Zn at the Σ5 (001) twist GB in fcc Rh, one solute atom per 0.72 nm² by RPBE (remark: the same calculation in r2SCAN missed its lab check) -> E$_{seg}$ at the most favorable segregation site, relative to a substitutional site in bulk Rh (negative if bound) -0.21 eV